Computed values

At the r2SCAN on r2SCAN+rVV10 geometries level, a Br atom (in Br2H2HfN; bonded to Hf; one of 2 alike) of the adsorbed product of the step O-HfBr3* + NH3 → O-HfBr2(NH2)* + HBr (earlier: HfBr4 binds at O-H and loses Br as HBr) on hydroxylated α-cristobalite SiO2(101) (single silanols, 4.9 OH/nm²) (adsorbed at a surface density of 0.61 × 10¹⁴ per cm²) (remark: the product may have lower forms) shows a Bader charge of Br (ground state) of -0.58 e, a Bader charge of Br (with the core hole, counting its charge) of 0.14 e, an adsorbate's gain of Bader electrons with the core hole (which overstates the charge transfer) of 0.14 and a range of the initial-state Br 3d5/2 shifts over the like atoms (highest less lowest) of 0.23 eV.

At the LAK on r2SCAN geometries level, an O atom (bonded to 2 Ga and 1 Zn; 3.75 Å from the defect) at interstitial H (charge +1; as a hydroxyl; nearest metals Ga at 2.4 Å, Zn at 2.6 Å, Ga at 2.6 Å, Ga at 3.1 Å and Zn at 3.1 Å) in amorphous InGaZnO4 (remark: such values missed their lab check; a learned potential made the glass; the sign means little, as η is near 1) shows a quadrupole coupling C_Q of ¹⁷O of -3.66 MHz.

At the PBEsol level, antisite disorder in tetragonal tantalum trialuminide (Al3Ta) (#139) (DO22 structure, LRO = 0.75, vs. 1 when fully ordered and 0 for random site occupancy) shows a typical distance from Ta to the nearest Ta of 2.88 Å, a typical distance from Ta to the nearest Al of 2.73 Å and a typical distance from Al to the nearest Al of 2.73 Å.

At the optB88-vdW//rev-vdW-DF2 level, NH2 on the methylcyclopentadienyl-modified Ir(111) slab (initial MeCp surface density 1.9 per nm²) (1.61 nm² surface supercell) (remark: the same calculation in rev-vdW-DF2 missed its lab check on clean surfaces; the clean surface's cell may differ in width) shows a change in adsorption energy from the clean surface (positive if weaker) of 0.27 eV.

According to transition-state theory on r2SCAN+rVV10, the reaction C2H3O2* + H* → AcOH at a full inhibitor layer of acetic acid (bound by AcOH + OH* → C2H3O2* + H2O; 5.4 per nm²) on OH-terminated amorphous Al2O3 (7.2 OH nm⁻²) (1.11 nm² surface unit cell) (remark: this method missed its lab check on layers' densities and losses; an unconfirmed saddle; one patch of a glass that a learned potential made; the slab has a lower form; with estimated vibrations) has a Arrhenius activation energy of the forward reaction (250 °C) of 1.80 eV, a log10 of the prefactor of the forward reaction in s⁻¹ (250 °C) of 13.5, a log10 of the rate constant of the forward reaction in s⁻¹ (250 °C) of -3.9 and a log10 of the reverse rate constant in s⁻¹ (250 °C) of 8.9.

At the PBEsol level, layered hexagonal (held flat) Al0.67Sc0.33N with B on 16.7% of the cation sites (clamped to the wurtzite phase's (0001) plane at +1% biaxial strain, one quasi-random Al24Sc16B8N48 cell) (remark: not checked against measurements) shows a lattice constant a of 3.255 Å and a lattice constant c of 4.639 Å.

According to scalar-relativistic Hartree-Fock, an isolated Ne⁰–La⁰ atom pair (lowest state identified, spin-unrestricted SCF) (remark: unlike r2SCAN's) has a net number of unpaired spins (0.4 Å apart) of 3, a net number of unpaired spins (0.5 Å apart) of 5, a net number of unpaired spins (0.9 Å apart) of 3, a net number of unpaired spins (2.2 Å apart) of 3, a net number of unpaired spins (2.4 Å apart) of 3 and a net number of unpaired spins (2.6 Å apart) of 3.

At the ωB97X-D3(BJ) level, gaseous IF3⁻ (doublet, anion of: iodine trifluoride) shows a shortest I-F distance (center to ligand) of 2.038 Å, a longest I-F distance (center to ligand) of 2.263 Å, a smallest F-I-F angle of 91 degrees and a largest F-I-F angle of 176 degrees.